With SOGGA, we obtain for CoNiCuAl₃ (110) (No. 99) (t_film = 8.1 Å) a net spin moment of 0.03 μB/atom.
Calculations on S_Ga (3-fold site) in iron trigallide (FeGa₃) (No. 136) (site fraction 1/24) with r2SCAN meta-GGA (remark: doubtful) yield an energy of substitution of 0.52 eV.
Calculations on SrCa₃Pd₄Cu₂Ge₆ (No. 8) with rev-vdW-DF2 (remark: doubtful: it includes the strain energy of another functional's geometry) yield an E_mix (ref. Ca₂Pd₂CuGe₃ and Sr₂Pd₂CuGe₃, both Amm2) of 2.503 meV per atom.
With LAK, we obtain for a nanosheet of CdAt₂ (No. 166) (layer number N = 1) (remark: doubtful: it includes the strain energy of another functional's geometry) a ΔEf of -0.80 eV atom⁻¹.
With r²SCAN+SOC, we obtain for CdZn₃S₂Te₂ (11-20) (No. 156) (t_film = 4.1 Å) (remark: doubtful: it includes the strain energy of another functional's geometry) a surface energy per unit area of 0.25 J/m².
Calculations on Zr₃Pd₂Pt₂As₄ (No. 42) with HSE06 hybrid DFT yield a mean separation ⟨d⟩ between palladium and its 7 closest neighbors of 2.623 Å.
With HSE06 hybrid DFT, we obtain for Cd₅SSe₄ (100) (No. 82) (t_film = 19.1 Å) a mean NN distance of 2.560 Å, a slab thickness between the outermost nuclei of 19.02 Å and a minimum distance between any two atoms of 2.370 Å.
Calculations on the (101) surface of AgTaO3 (P4/mbm) (8.0 Å film) with GGA-PBEsol yield an ionisation energy of 6.42 eV.